Calculated properties

1. aqueous species Co(SO4)2(H2O)4⁻, octahedral, singlet, ligand bound by 2 sulfuryl O; ligand, in any protonation state: sulfate: B3LYP-D4/C-PCM with 12 explicit outer waters average Co–O bond length to the ligand's sulfuryl O atoms 1.902 Å, average Co–Ow bond distance 1.925 Å, number of solute–outer water hydrogen bonds with the solute as donor 4, number of hydrogen bonds accepted from outer-sphere water molecules 9